First-principles data

r²SCAN gives Zr4Sb2O13 (Cc) (ISPIN = 1) a formation enthalpy of -2.86 eV/atom. r²SCAN predicts that C (Fd-3m) has a formation enthalpy of 0.11 eV/atom. Measurements on it find a formation enthalpy of 1.9 kJ/mol (diamond). r2SCAN+rVV10 predicts that Cu18Zn2O15 (I-4) has a formation enthalpy of -0.73 eV/atom. r2SCAN+U+rVV10 predicts that BiCoGeO5 (P21/c) has a formation enthalpy of -1.53 eV/atom. r2SCAN+U+rVV10 gives PbAlO(BO3) (Pnma) a formation enthalpy of -2.61 eV/atom. r²SCAN predicts that GeO2 (I4/m) has a formation enthalpy of -1.75 eV/atom. As measured, GeO2 (phase not stated) has a formation enthalpy of -128.6 kcal/mol (298 K). r2SCAN+rVV10 gives BaSbF5 (Pbcm) a formation enthalpy of -3.31 eV/atom. r2SCAN+rVV10 predicts that Cd2PCl (P-4m2) has a formation enthalpy of -0.57 eV/atom. r2SCAN+rVV10 gives ordered CdTe0.25Se0.75 (Cm) a formation enthalpy of -0.66 eV/atom. r²SCAN predicts that PbAlF7 (P2/c) has a formation enthalpy of -2.81 eV/atom. r2SCAN+U predicts that CoPdZrO6 (P42nm) has a formation enthalpy of -1.63 eV/atom. r2SCAN+rVV10 predicts that Ag2PtMoTe6 (P3) has a formation enthalpy of -0.20 eV/atom. r²SCAN gives HfSi3 (Cmcm) a formation enthalpy of -0.23 eV/atom. r²SCAN gives LaMg2GaO5 (Cmcm) a formation enthalpy of -2.85 eV/atom. r²SCAN predicts that FePd2 (I4/mmm) has a formation enthalpy of -0.16 eV/atom. r²SCAN gives Ir2MnSn (Pmmm) a formation enthalpy of -0.26 eV/atom.